DFT results

Crystal & Space group & System & Theory & Remark & Formation energy per atom [eV/atom] \\
\hline
monoclinic HfCoNiSi2 & C2/m, #12 & - & DFT-PBEsol & - & -0.82 \\
rhombohedral MnBiSbTe4 & R3m, #160 & freestanding sheet, thickness 1 layer & MACE-MPA-0 (machine-learned potential) & doubtful: it includes the strain energy of another functional's geometry & -0.17 \\
orthorhombic TaNb2CN2 & Imm2, #44 & - & PET-MAD-S 1.6 (machine-learned potential) & - & -1.03 \\
ordered PtTe0.25S0.75Se & - & freestanding sheet & PET-MAD-S 1.6 (machine-learned potential) & - & -0.43 \\